Calculated properties

According to HSE, Lu on Hf's site next to a vacancy of O in monoclinic HfO2 (P21/c) (charge 0, spin 1/2, on the O site with 3 Hf at a mean 2.08 Å, about C1 symmetry, nucleus: O with 3 Hf at 2.04 to 2.17 Å, 3.73 Å from the atom with the most spin) has a principal ¹⁷O hyperfine value (smallest in size) of -6.92 MHz, a principal ¹⁷O hyperfine value (middle in size) of -7.35 MHz, a principal ¹⁷O hyperfine value (largest in size) of -11.8 MHz and a core-polarization part of the isotropic ¹⁷O hyperfine coupling of 0.85 MHz.